At the DD-RSH-CAM level, Bi on Al's site in AlSb in F-43m (remark: spin-orbit coupling matters here, and is left out; a charge may not be stable) shows a (+2/+1) CTL above the VBM of 0.24 eV and a (+2/+1) CTL below the CBM of 1.55 eV.
At the HSE06 level, Pt on Al's site in wurtzite AlN in P63mc (charge +1, spin 1, about C3v symmetry, nucleus: Pt with 4 N at 2.03 to 2.05 Å, part of the defect and with the most spin) (remark: transition-metal guests' couplings missed their lab check; much of the isotropic part may be the PAW potential's error; the orbital term is left out, and may be large) shows an isotropic ¹⁹⁵Pt hyperfine coupling constant A_iso of -874 MHz.
At the HSE06 level, substitutional Pt on the Zn site (PtZn) in zincite (zinc oxide) (in its lowest form at each charge) (remark: not checked against measurements) shows an E_f(strained) − E_f(unstrained) for q = +1 at EF = E_VBM, hydrostatic ΔV/V0 = -1.5% of 122 meV, an E_f(strained) − E_f(unstrained) for q = +1 at EF = E_VBM, hydrostatic ΔV/V0 = +1.5% of -123 meV, a formation energy at -2% (001) biaxial strain relative to the unstrained crystal, charge state +1, Fermi level at the valence band maximum of 370 meV, a formation energy at +2% (001) biaxial strain relative to the unstrained crystal, charge state +1, Fermi level at the valence band maximum of -369 meV, a ΔE_form (-1% strain, uniaxial stress ∥ [100], q = +1, EF at VBM, most stable orientation) of 33 meV and a ΔE_form (+1% strain, uniaxial stress ∥ [100], q = +1, EF at VBM, most stable orientation) of -102 meV.
According to LAK on r²SCAN geometries, a Ga atom (bonded to 4 O; 3.80 Å from the defect) at an O vacancy holding two H (charge +2; as one H on metal and a hydroxyl; the missing O was bonded to 1 In, 1 Ga and 1 Zn; nearest metals Zn at 1.9 Å, Ga at 1.9 Å, In at 2.3 Å, Ga at 3.3 Å and In at 3.7 Å) in In-Ga-Zn oxide (amorphous, 3:2:1 metal atomic ratio) (remark: such values missed their lab check; a learned potential made the glass) has a ⁷¹Ga C_Q of -18.8 MHz.
At the PBEsol level, a 4-atom Mg nanocluster on a single-layer 1T-PtSe2 nanosheet (unreacted with the surface) (remark: the same calculation in r2SCAN+rVV10 missed its lab check; rests on an intact structure that is metastable against reacting with the surface; the flat form isn't level) shows an energy of the heaped or upright form relative to the flat-lying form of 0.01 eV.
At the HSE06 level, a Si dangling bond (backed by two O and one Si) with added SH near the interface of SiO2 on Si(001) (model 2) (0.9 Å into the amorphous SiO2 from interface 1) (remark: one site in one model; shallow levels aren't counted; a lower structure may be missing; its depth differs with its charge) shows a charge state stable for all Fermi levels in the Si band gap of 0.00 e.
According to CCSD(T)//ωB97X-D3(BJ), the protolytic elimination of HI from TaH2I3 + H2 to form TaH3I2 in the gas phase (remark: the same calculation in ωB97M-V missed its lab check on transition metals' reaction enthalpies) has a ΔH_rxn at 298 K of 143.7 kJ mol⁻¹.
According to LAK on r²SCAN+rVV10 geometries, Br-doped 2H-MoS2 (P63/mmc) with 1.56% of S sites substituted (5.8×10²⁰ cm⁻³) (bulk layered crystal, periodic array of neutral dopants, at the undoped r2SCAN+rVV10 lattice, site symmetry m, no spin-orbit coupling) (remark: not checked against measurements; another form is close in energy, and other methods may prefer it) has a doping-induced valence band edge shift (aligned at the host cores) of -0.012 eV, a band-unfolding weight of the VBM state of 99 %, a proportion of the VBM wavefunction residing on Br of 0.2 %, a valence band edge spin splitting (minority minus majority) of 0.022 eV, a doping-induced conduction band edge shift (aligned at the host cores) of -0.023 eV and a fraction of spectral weight preserved at the conduction band edge of 75 %.
According to HSE06, a complex of an interstitial H atom and substitutional N on the O site (H_i–N_O) in theta-alumina in No. 12 (charge -1, spin 1/2, on the O site with 3 Al at a mean 1.83 Å, about Cs symmetry, nucleus: Al with 4 O at 1.78 to 1.84 Å, 2.18 Å from the atom with the most spin, mean of 2 alike) (remark: this charge is never the stable one; the isotropic part lacks core polarization) has a ²⁷Al isotropic hyperfine coupling constant of 247 MHz and a ²⁷Al anisotropic hyperfine constant b (A∥ = a + 2b) of 19.1 MHz.
According to LAK on r²SCAN geometries, an O atom (bonded to 1 Ga and 3 Zn; 2.83 Å from the defect) at an O vacancy holding one H (charge -1; as H on metal; the missing O was bonded to 1 Ga and 2 Zn; nearest metals Zn at 1.4 Å, Ga at 1.6 Å, Zn at 2.3 Å, Zn at 3.2 Å and Zn at 3.3 Å) in amorphous gallium zinc oxide with an atomic Ga:Zn ratio of 1:2 (remark: such values missed their lab check; a learned potential made the glass; metals trap two of the electrons, and in HSE06 such forms are almost never as stable as charge +1) has an electric quadrupole coupling constant C_Q of the O-17 nucleus of -2.42 MHz.
At the r²SCAN with HSE06 band edges level, substitutional Ru on the Al site (RuAl) in magnesium aluminate spinel (in the growth that favours it most, with chemical potentials relative to the elements of 0 eV for Ru and -5.72 eV for Al) (remark: an unsure finite-size correction; not checked against measurements) shows a defect formation energy of the -3 charge state for EF at the valence band edge of 20.55 eV.
According to PBEsol ΔSCF on r²SCAN+rVV10 geometries, a surface O atom (bonded to 2 H and Ga; donating an H bond to O; 0.2 Å below the adsorbate-free surface's top heavy atom) beside reacted HCOOH (split into CHO2 (on Ga) and H (on O)) on β-phase Ga2O3 (010) facet with a hydroxyl layer of 5.8 terminally bound and 5.8 bridge-bonded OH per nm² (coverage 0.73 per nm²) (remark: its lab check passed, but had no case like this; other products may be lower) has a binding energy Eb of the oxygen 1s level with respect to the vacuum level of the surface without adsorbates (calibrated to one measured line) of 538.38 eV and a ΔEB(O 1s) relative to the substrate line of 2.61 eV.